Calculated properties

## PtAg3 (R-3m), (11-20) surface, 5.6 Å film
WC results
calculated energy band gap: 0.00 eV

## WV2MoSe8 (Cm)
PBEsol+DMFT results
calculated energy band gap: 0.00 eV

## Al3Ni2Rh(110) surface (P4/mmm, No. 123), film thickness 12.3 Å
HSE results
calculated energy band gap: 0.00 eV

## AlCoFe4 (P4/mmm, No. 123)
r²SCAN results
calculated energy band gap: 0.00 eV

## ordered CdS0.25Se0.75 (C2/m, No. 12)
MS0 results
calculated energy band gap: 0.00 eV

## ordered Mg0.5Cd0.5S (Cm, No. 8)
HSE results
calculated energy band gap: 2.98 eV

## LaRh2SbAs (P4/nmm), (100) surface, 4.4 Å film
DFT-LDA results
calculated energy band gap: 0.00 eV

## VTaB2 (Pm, No. 6)
GGA-PBEsol results
calculated energy band gap: 0.00 eV

## Ni4Ti2ZrSi4 (Immm, No. 71)
BEEF-vdW results
calculated energy band gap: 0.00 eV

## Ba3Pd3Cu, (001) film, about 15 Å thick (on the ordered crystal's own axes), with Au for the outermost Pd
HSE results
calculated energy band gap: 0.00 eV

## TaCsCl6 (C2/m, No. 12)
DFT-LDA results
calculated energy band gap: 2.75 eV

## CuCo3Ru (R3m, No. 160)
GGA-PBEsol results
calculated energy band gap: 0.00 eV

## MgCdSn8Te10 (P4/m)
r²SCAN results
calculated energy band gap: 0.00 eV

## Ni3Pd4TiGe4 (P-42m, No. 111)
GGA-PBEsol results
calculated energy band gap: 0.00 eV

## ScAgSe2 (P-3m1), (10-10) surface, 6.7 Å film
GGA-PBEsol results
calculated energy band gap: 1.13 eV

## Ta2WMo8 (C2/m), (001) surface, 20.5 Å film
r²SCAN results
calculated energy band gap: 0.00 eV

## SrNiGeN (P4/nmm), (100) surface, 3.8 Å film
PBEsol+DMFT results
calculated energy band gap: 0.00 eV

## AgRu2Y4(0001) surface (R-3m, No. 166), film thickness 7.7 Å
r²SCAN results
calculated energy band gap: 0.00 eV

## BiCuS2(100) surface (Fdd2, No. 43), film thickness 3.8 Å
GGA-PBEsol results
calculated energy band gap: 1.23 eV
experiment: bulk BiCuS2 (Pnma): band gap 1.65 eV

## Y4SeS2(10-11) surface (R-3m, No. 166), film thickness 13.3 Å
HSE results
calculated energy band gap: 0.00 eV

## VTi4Ge3(101) surface (I4/mcm, No. 140), film thickness 11.1 Å
HSE results
calculated energy band gap: 0.00 eV

## ordered TaW0.5Mo1.5N2(110) surface (P4mm, No. 99), film thickness 6.4 Å
HSE results
calculated energy band gap: 0.00 eV

## NiPS (Pca21, No. 29)
DFT-LDA results
calculated energy band gap: 0.00 eV

## Ir3CoSi2 (Pmc21), (110) surface, 10.4 Å film
HSE results
calculated energy band gap: 0.00 eV

## AlGa3BAs5(100) surface (Imm2, No. 44), film thickness 7.7 Å
HSE results
calculated energy band gap: 1.00 eV

## Be2BaN2(101) surface (I4/mcm, No. 140), film thickness 7.0 Å
HSE results
calculated energy band gap: 2.35 eV

## ordered Mg0.5Cd0.5Se0.25Te0.75 (Amm2, No. 38)
DFT-LDA results
calculated energy band gap: 0.96 eV

## P2S3 (P21/c)
PBE0-1/3 results
calculated energy band gap: 4.58 eV

## Rh2CaGeP(100) surface (I4mm, No. 107), film thickness 6.0 Å
rVV10 results
calculated energy band gap: 0.00 eV

## VAgK2S4(010) surface (Fddd, No. 70), film thickness 9.6 Å
HSE results
calculated energy band gap: 1.56 eV

## AlInGa10P8As4 (Cm)
HSE results
calculated energy band gap: 1.99 eV

## Ni3Fr2S4(110) surface (Fmmm, No. 69), film thickness 10.1 Å
HSE results
calculated energy band gap: 0.80 eV